Calculated properties

1. ordered SnPbSe0.5Te1.5 (#12): PBEsol mean distance from the Pb site to its 6 nearest neighbours 3.180 Å
2. ordered PbS0.4Se0.4Te0.2 (#12): r2SCAN mean distance from the Pb site to its 6 nearest neighbours 3.091 Å